[DFT (PBEsol)] tetragonal Cd4ZnS4Te (space group I-4m2): mh* (harmonic average over directions) = 0.520 m_0, arithmetic mean of the Voigt and Reuss shear moduli = 17.93 GPa, Hill Young's modulus EH = 48.86 GPa, C11 = 91.02 GPa, C12 = 35.27 GPa
[DFT (r2SCAN)] YAl2InO6 (space group R-3) (remark: doubtful): mh* (harmonic average over directions) = 4.418 m_0
[WC] rhombohedral strontium zinc oxide (SrZnO2) (space group R-3m): mh* (harmonic average over directions) = 1.370 m_0
[r2SCAN+rVV10] trigonal In4Al2PAs5 (space group P3m1): mh* (harmonic average over directions) = 0.179 m_0
[DFT (r2SCAN)] orthorhombic ScGe2TaO6 (space group Amm2): mh* (harmonic average over directions) = 0.851 m_0, arithmetic mean of the Voigt and Reuss shear moduli = 38.32 GPa, Hill Young's modulus EH = 102.8 GPa, Voigt-Reuss-Hill Poisson ratio ν_VRH = 0.341, longitudinal sound speed in the polycrystalline material = 5.242 km s⁻¹
[DFT (PBEsol)] monoclinic NaLi5O6 (space group Cm): mh* (harmonic average over directions) = 2.916 m_0, arithmetic mean of the Voigt and Reuss shear moduli = 27.06 GPa, Hill Young's modulus EH = 70.48 GPa, largest normal-mode wavenumber at the simulation cell's Brillouin-zone center = 875.0 cm⁻¹, mixing enthalpy with respect to C2/m LiO and C2/m NaO = 18.18 meV/atom, Voigt-Reuss-Hill Poisson ratio ν_VRH = 0.302
[DFT (r2SCAN)] monoclinic CaTlInCl4 (space group Cm): mh* (harmonic average over directions) = 2.302 m_0, largest normal-mode wavenumber at the simulation cell's Brillouin-zone center = 243.6 cm⁻¹
[DFT (PBEsol)] cubic BaCa3Se4 (space group Pm-3m): mh* (harmonic average over directions) = 0.399 m_0, arithmetic mean of the Voigt and Reuss shear moduli = 29.53 GPa, Hill Young's modulus EH = 73.50 GPa, largest normal-mode wavenumber at the simulation cell's Brillouin-zone center = 190.3 cm⁻¹, mixing enthalpy with respect to Fm-3m BaSe and Fm-3m CaSe = 88.83 meV/atom, Voigt-Reuss-Hill Poisson ratio ν_VRH = 0.244
[DFT (r2SCAN)] tetragonal K2CdSnS4 (space group I-4): mh* (harmonic average over directions) = 0.889 m_0
[DFT (r2SCAN)] rhombohedral TlBiF4 (space group R-3m) (remark: doubtful): mh* (harmonic average over directions) = 4.479 m_0
[GAM] hexagonal KGaSi (space group P-6m2) (remark: doubtful): mh* (harmonic average over directions) = 0.430 m_0
[mBJ] monoclinic ZrSiN2O (space group Cc) (remark: doubtful): mh* (harmonic average over directions) = 2.474 m_0
[DFT (r2SCAN)] cubic strontium hexafluorogermanate (SrGeF6) (space group Fm-3m) (remark: doubtful): mh* (harmonic average over directions) = 6.625 m_0
[DFT (r2SCAN)] Zr3P2O3 (space group Cmcm) (remark: doubtful): mh* (harmonic average over directions) = 1.439 m_0
[HLE17] trigonal InGa3Te3Se (space group P3m1): mh* (harmonic average over directions) = 0.285 m_0
[DFT (r2SCAN)] monoclinic Au2Al2SSe3 (space group C2): mh* (harmonic average over directions) = 1.067 m_0, arithmetic mean of the Voigt and Reuss shear moduli = 15.43 GPa, Hill Young's modulus EH = 39.96 GPa, largest normal-mode wavenumber at the simulation cell's Brillouin-zone center = 392.4 cm⁻¹, Voigt-Reuss-Hill Poisson ratio ν_VRH = 0.295, longitudinal sound speed in the polycrystalline material = 2.904 km s⁻¹
[DFT (r2SCAN)] trigonal LiBiCl6 (space group P312) (remark: doubtful): mh* (harmonic average over directions) = 2.276 m_0
[DFT (PBEsol)] rock salt thallium chloride (space group Fm-3m): mh* (harmonic average over directions) = 0.408 m_0, arithmetic mean of the Voigt and Reuss shear moduli = 7.65 GPa, Hill Young's modulus EH = 20.68 GPa, C11 = 51.14 GPa, C12 = 9.43 GPa; vs experiment: TlCl (Pm-3m): hole mass = 0.58 m_e (along [100], polaron mass, X point, parallel to 100, cyclotron resonance), shear modulus = 9.3 GPa, Young's modulus = 24 GPa
[SCAN+rVV10] monoclinic Al2Se5 (space group C2/m): mh* (harmonic average over directions) = 0.818 m_0
[AK13] Rb2BaMgSb2 (space group P-4m2) (remark: doubtful): mh* (harmonic average over directions) = 3.214 m_0
[DFT (r2SCAN)] Al4P2AsSb (space group I-42m): mh* (harmonic average over directions) = 0.294 m_0
[DFT (r2SCAN)] orthorhombic In3PAs2 (space group Imm2): mh* (harmonic average over directions) = 0.078 m_0, arithmetic mean of the Voigt and Reuss shear moduli = 30.86 GPa, Hill Young's modulus EH = 79.22 GPa, Voigt-Reuss-Hill Poisson ratio ν_VRH = 0.283, empirically predicted hardness HV = 4.660 GPa
[r2SCAN+D3(BJ)-ATM+SOC] BiInS3 (space group Cmc21): mh* (harmonic average over directions) = 0.757 m_0
[TASK] monoclinic MgTl2Cl4 (space group C2/m): mh* (harmonic average over directions) = 1.141 m_0